Simulation summary

compound; symmetry; case; method; result
Zn₅SSe₂Te₂; I4̄m2; Sb(Zn) defect (next to 4 Te), substitution level 1/15; DFT (r2SCAN); substitutional energy 3.39 eV
Fe₆IrGa; R3̄m; neutral V(Ir) defect, pure-element reservoirs, 32-atom supercell; DFT (PBEsol); ΔE_f 2.23 eV